DFT results

Compound, Space group, Method, Result
MnFe3(PO4)4, "Pc, #7", r2SCAN+U, "Λ50 (r2SCAN+U phonon BTE, 300 K) 36.7 nm; 4-phonon to total scattering rate ratio τ_4ph⁻¹/τ_tot⁻¹ for heat-carrying modes (phonon BTE, r2SCAN+U, 300 K) 6.0 %"
yttrium copper oxide Y2Cu2O5, "Pnma, #62", r2SCAN+U, "Λ50 (r2SCAN+U phonon BTE, 300 K) 76.4 nm; 4-phonon to total scattering rate ratio τ_4ph⁻¹/τ_tot⁻¹ for heat-carrying modes (phonon BTE, r2SCAN+U, 300 K) 4.5 %"
Ni4VO4(PO4)F2, "P21/c, #14", r2SCAN+U, "Λ50 (r2SCAN+U phonon BTE, 300 K) 29.4 nm; 4-phonon to total scattering rate ratio τ_4ph⁻¹/τ_tot⁻¹ for heat-carrying modes (phonon BTE, r2SCAN+U, 300 K) 8.9 %"
Na4NiRuO6, C2, r2SCAN+U, "Λ50 (r2SCAN+U phonon BTE, 300 K) 15.1 nm; 4-phonon to total scattering rate ratio τ_4ph⁻¹/τ_tot⁻¹ for heat-carrying modes (phonon BTE, r2SCAN+U, 300 K) 9.3 %"
neodymium nickel tantalum oxide Nd3Ni2TaO9, "P21/c, #14", r2SCAN+U, "Λ50 (r2SCAN+U phonon BTE, 300 K) 39.6 nm; 4-phonon to total scattering rate ratio τ_4ph⁻¹/τ_tot⁻¹ for heat-carrying modes (phonon BTE, r2SCAN+U, 300 K) 5.2 %"
strontium nickel oxide Sr6Ni5O15, "P321, #150", r2SCAN+U, "Λ50 (r2SCAN+U phonon BTE, 300 K) 18.8 nm; 4-phonon to total scattering rate ratio τ_4ph⁻¹/τ_tot⁻¹ for heat-carrying modes (phonon BTE, r2SCAN+U, 300 K) 13.2 %"
magnesium vanadium oxide Mg3VO4, "P2/c, #13", r2SCAN+U, "Λ50 (r2SCAN+U phonon BTE, 300 K) 48.1 nm; 4-phonon to total scattering rate ratio τ_4ph⁻¹/τ_tot⁻¹ for heat-carrying modes (phonon BTE, r2SCAN+U, 300 K) 5.5 %"
LiCo(PO4)F, "P-1, #2", r2SCAN+U, "Λ50 (r2SCAN+U phonon BTE, 300 K) 22.4 nm; 4-phonon to total scattering rate ratio τ_4ph⁻¹/τ_tot⁻¹ for heat-carrying modes (phonon BTE, r2SCAN+U, 300 K) 11.8 %"
calcium molybdenum oxide Ca3Mo2O7, "Cc, #9", r2SCAN+U, "Λ50 (r2SCAN+U phonon BTE, 300 K) 41.5 nm; 4-phonon to total scattering rate ratio τ_4ph⁻¹/τ_tot⁻¹ for heat-carrying modes (phonon BTE, r2SCAN+U, 300 K) 4.8 %"
copper tantalum oxide Cu2Ta4O11, "P21/c, #14", r2SCAN+U, "Λ50 (r2SCAN+U phonon BTE, 300 K) 4.5 nm; r2SCAN+U BTE mean phonon thermal conductivity at 300 K neglecting phonon-isotope scattering 1.64 W/mK; 4-phonon to total scattering rate ratio τ_4ph⁻¹/τ_tot⁻¹ for heat-carrying modes (phonon BTE, r2SCAN+U, 300 K) 20.1 %"
copper vanadium oxide Cu11V6O26, "P-1, #2", r2SCAN+U, "Λ50 (r2SCAN+U phonon BTE, 300 K) 21.7 nm; 4-phonon to total scattering rate ratio τ_4ph⁻¹/τ_tot⁻¹ for heat-carrying modes (phonon BTE, r2SCAN+U, 300 K) 17.3 %; proportion of r2SCAN+U κ_lat remaining with grain-boundary scattering in 50 nm grains at 300 K 77 %"
copper aluminum oxide CuAl2O4, "I41/amd, #141", r2SCAN+U, "Λ50 (r2SCAN+U phonon BTE, 300 K) 7.9 nm; 4-phonon to total scattering rate ratio τ_4ph⁻¹/τ_tot⁻¹ for heat-carrying modes (phonon BTE, r2SCAN+U, 300 K) 9.3 %"
Ca2CuNi2V3O12, C2/c, r2SCAN+U, "Λ50 (r2SCAN+U phonon BTE, 300 K) 23.5 nm; 4-phonon to total scattering rate ratio τ_4ph⁻¹/τ_tot⁻¹ for heat-carrying modes (phonon BTE, r2SCAN+U, 300 K) 13.0 %"